DFT results

When ordered KNa0.5Li0.5ZnTe2 in C222 is calculated with LDA (remark: doubtful: it includes the strain energy of another functional's geometry), the energy of mixing from KLiZnTe2 and KNaZnTe2 in the I-4m2 structure is -1.119 meV/atom.